Calculated properties

| crystal | space group | theory | result |
|---|---|---|---|
| CaPtBi intermetallic | Pnma | DFT-r2SCAN | interband ε_2 at 0.5 eV 19; interband ε_2 at 0.75 eV 14; interband ε_2 at 1 eV 19; interband ε_2 at 1.25 eV 16; interband ε_2 at 1.5 eV 19; interband ε_2 at 2 eV 16 |
| lanthanum indium selenide La2InSe | Cmcm | r2SCAN+rVV10 | interband ε_2 at 3 eV 5.9; interband ε_2 at 5 eV 8.8 |